DFT results

transition-state theory on r2SCAN+rVV10 (no better than guessing on published processes) predicts that the initial uptake of bis(cyclopentadienyl)ruthenium after the inhibitor trimethoxy(propyl)silane (100 Pa; a full layer wherever it stays) on clean TiN(100) versus NH2/NH-terminated amorphous Si3N4 (4.3 and 4.3 nm⁻², respectively) (precursor pressure of 10 Pa) (remark: this method missed its lab check on sticking probabilities; first steps on ideal surfaces, not a film's selectivity; one patch of a glass that a learned potential made; the limits are for a further step that takes 1 s or no time; the slab has a lower form; this approach missed its lab check on selectivity) has a lower end of the estimated range of log10 of the TiN(100) versus Si3N4 uptake-rate ratio at 150 °C of 1.5, a lower end of the estimated range of log10 of the TiN(100) versus Si3N4 uptake-rate ratio at 250 °C of 11.1, a lower end of the estimated range of log10 of the TiN(100) versus Si3N4 uptake-rate ratio at 350 °C of 9.5, a log10 of the TiN(100)/Si3N4 uptake rate ratio, upper limit, at 150 °C of 3.8, a log10 of the TiN(100)/Si3N4 uptake rate ratio, upper limit, at 250 °C of 16.0 and a log10 of the TiN(100)/Si3N4 uptake rate ratio, upper limit, at 350 °C of 13.6.